Computed values

compound & space group & theory & result \\
\hline
K2Mo3O10 & C2/c & r2SCAN shifted to the HSE06 gap & RI at 589 nm (vibration direction 20° from a) 1.96; refractive index n along [010] at λ = 589 nm 1.98; refractive index (589 nm, 28° from c) 2.02 \\
BaFe3(PO4)3 & Imma, #74 & r2SCAN+U & effective hole mass parallel to a 24 mₑ \\